{"formula": "4H-SiC", "sg": "P63mc", "case": "Hf on C's site, 4H polytype, hexagonal (h) C site, charge +2, Hf relaxed off the site, like an interstitial beside a vacancy", "xc": "DFT (PBEsol)", "remark": "from a small supercell, whose images affect the defect strongly", "on-site force constant of Hf (softest direction) [eV/Å²]": 23.7, "on-site force constant of Hf (intermediate direction) [eV/Å²]": 33.7, "on-site force constant of Hf (stiffest direction) [eV/Å²]": 38.0}
{"formula": "wurtzite AlN", "sg": "P63mc, hexagonal", "case": "Al-site Hf, charge state +1", "xc": "DFT (r2SCAN)", "on-site force constant of Hf (softest direction) [eV/Å²]": 27.8, "on-site force constant of Hf (intermediate direction) [eV/Å²]": 35.5, "on-site force constant of Hf (stiffest direction) [eV/Å²]": 35.5}